## W2TiMoSe8 (Cm)
rVV10 results
density of states N(E) averaged over approximately E_F ± 0.4 eV: 0.369 states/eV per atom

## ScZrN2 (R-3m), arsenic on the nitrogen site (AsN), 1 out of 14
PBEsol results
density of states N(E) averaged over approximately E_F ± 0.4 eV: 0.242 states/eV per atom

## Sc6N5 (C2/m), neutral nitrogen vacancy (VN) (site 2 of 3), 33-atom host supercell
LDA results
density of states N(E) averaged over approximately E_F ± 0.4 eV: 0.317 states/eV per atom

## Mg9GaSn2 (P4/mmm)
HSE06 results
density of states N(E) averaged over approximately E_F ± 0.4 eV: 0.331 states/eV per atom

## rock-salt HfC, ruthenium on the hafnium site (RuHf), 1 out of 16
optB88-vdW results
density of states N(E) averaged over approximately E_F ± 0.4 eV: 0.296 states/eV per atom

## La4PtSeS2 (P2/m)
r2SCAN+D3(BJ)+SOC results
density of states N(E) averaged over approximately E_F ± 0.4 eV: 0.643 states/eV per atom

## Pt5AlSn (P4/mmm), neutral tin-on-platinum antisite defect (SnPt) (11-fold site), 28-atom host supercell
r2SCAN results
density of states N(E) averaged over approximately E_F ± 0.4 eV: 0.244 states/eV per atom

## Hf2Ti2N (Cmmm)
r2SCAN-L results
density of states N(E) averaged over approximately E_F ± 0.4 eV: 0.809 states/eV per atom